Calculated properties

crystal & symmetry & system & theory & remark & result \\
\hline
SiH$_3$N(CH$_3$)$_2$* on Si-terminated tetragonal MoSi$_2$(112) with O* preadsorbed at 12.1 nm⁻² & - & 1.24 nm² surface supercell & rev-vdW-DF2 & the surface itself rearranges; the layer has a lower arrangement that the search missed; may include a further rebuilding of the surface & d(N_ads–Si_surf), shortest 2.01 Å; length of the C–N bond in the adsorbed state 1.51 Å; length of the N–Si bond in the adsorbed state 1.84 Å; longest Si-H bond length in the adsorbate 1.49 Å \\
(Y, F) co-doped anatase TiO$_2$ (1 Y_Ti + 1 F_O in 16 f.u.) & - & energetically preferred among sampled configurations, mechanically free & LDA & the same calculation in r2SCAN+rVV10 missed its lab check; the rutile cell can't hold a distortion that may lower it; these methods wrongly put other TiO2 phases below rutile & relative energy (rutile = 0) -32.3 meV per formula unit \\
Ru(0001) surface with a 1/4 ML p(2×2) oxygen adlayer in hcp hollow sites & - & I atom (in HISi; bonded to Si, and to Ru of the surface) of reacted SiH2I2 (split into HISi (on O and Ru), H (on Ru) and I (on Ru)), θ = 0.99 nm⁻² & RPBE ΔSCF on r2SCAN+rVV10 geometries & not checked against measurements; other products may be lower & chemical shift of the iodine 3d5/2 binding energy relative to iodine bonded to silicon in SiH$_2$I$_2$ vapour, corrected by adding the work function of the adsorbate-free surface -2.11 eV \\
alpha-aluminium oxide & R-3c, No. 167 & Rh at the Al position, spin magnetic moments of 1 and 0 μB in charge states +1 and 0, respectively & r2SCAN & such values missed their lab check & E(q = +1, R$_{eq}$ of q = 0) − E(q = +1, R$_{eq}$ of q = +1) 0.86 eV; Huang–Rhys factor S for relaxation in charge state +1 from the geometry of charge state 0 9.5; effective vibrational energy ħΩ of the charge +1 state along the +1/0 configuration coordinate 79 meV; E(q = 0, R$_{eq}$ of q = +1) − E(q = 0, R$_{eq}$ of q = 0) 0.90 eV; Huang–Rhys factor S for relaxation in charge state 0 from the geometry of charge state +1 9.8; effective vibrational energy ħΩ of the charge 0 state along the +1/0 configuration coordinate 82 meV \\
bare Ta(110) & - & ordered monolayer of the phosphonic acid C12H27O3P (R-PO(OH)2 → RPO3H* + ½ H2, R = dodecyl), 4.35 molecules per nm², 1 per cell & rev-vdW-DF2 & this kind of calculation missed its lab check; such tilts were far too large & off-normal tilt of the molecular chains 39 degrees \\
clean Mo(110) surface & - & reaction C5H7O2* + H2O → Hacac + OH* at a full inhibitor layer of acetylacetone (enol) (bound by Hacac → C5H7O2* + ½ H2; 3.3 per nm²), cell footprint 1.54 nm², gas pressure set to 10 Pa & transition-state theory on optB88-vdW//r2SCAN+rVV10 & r2SCAN+rVV10 missed its lab check on layers' densities and losses; a higher saddle may lie on the way; includes a rearrangement of the surface; the loss may only thin the layer; the reference surface relaxed to a lower form; with estimated vibrations & log10 of the site-normalized net reaction rate in s⁻¹ at 150 °C, with competing channels neglected -10.9; log10 of the site-normalized net reaction rate in s⁻¹ at 250 °C, with competing channels neglected -7.2; log10 of the site-normalized net reaction rate in s⁻¹ at 350 °C, with competing channels neglected -4.8; log10 of the site-normalized net reaction rate in s⁻¹ at 450 °C, with competing channels neglected -3.2 \\
gas-phase reaction SiF3(OEt) → SiF3(OH) + C2H4 & - & - & r2SCAN-D4//PBE0-D3(BJ) & not checked against measurements & one-step enthalpy of the transition state relative to the reactants at 298 K 227.4 kJ mol⁻¹ \\
gaseous sulfur tetrafluoride (SF4) & - & F atom (bonded to S; F-S 1.66 Å; one of 2 alike), isolated-molecule calculation & RPBE ΔSCF on r2SCAN+rVV10 geometries & - & F 1s XPS binding energy on the vacuum scale with single-line experimental calibration 692.62 eV; F 1s core-level shift with respect to H-bound F in gaseous HF -1.69 eV \\
cubic rocksalt (B1) Ga$_{0.75}$Sc$_{0.25}$N with 2.08% lanthanum substitution on the cation sublattice & - & relaxed lattice parameters and positions (zero stress), one Ga$_{35}$Sc$_{12}$LaN$_{48}$ SQS, no configurational averaging & PBEsol & the same calculation in r2SCAN+rVV10 missed its lab check & ΔE vs. wurtzite (B4) 453.8 meV per formula unit \\
wurtzite gallium(III) nitride & - & vacancy–Si defect pair (v$_{Ga}$–Si$_{Ga}$), charge 0, spin 1, about C1 symmetry, nucleus: Si with 4 N at 1.70 to 1.80 Å, part of the defect, 5.15 Å from the atom with the most spin & PBEsol on HSE06 geometries & the ground state is unsure & spin density integrated over the atom's Voronoi cell 0.001 electrons \\
W(110) with 3.5 F/nm² on the terrace & - & etch step *WF4 + *F → WF5(g) (the W is an adatom, and takes F from the terrace), surface unit cell of 1.13 nm² & RPBE//r2SCAN+rVV10 & not checked against measurements; the reference surface isn't in its lowest form; the surface rearranged as it relaxed & energy change of the surface reaction up to the adsorbed products, without desorption 0.63 eV; ΔE$_r$ to the lowest-energy adsorbed product found 0.59 eV \\
amorphous WO$_3$ surface bearing 4.1 OH groups per square nanometer, a model of the native oxide on W metal & - & reaction SiMe2(NMe2)2 → SiMe2(NMe2)* + NMe2* (SiMe2(NMe2)2 = bis(dimethylamino)dimethylsilane), 1.46 nm² surface unit cell & ωB97M-V//r2SCAN+rVV10 & not checked against measurements; one patch of a glass that a learned potential made & reaction energy from the separated reactants to the adsorbed products -1.47 eV \\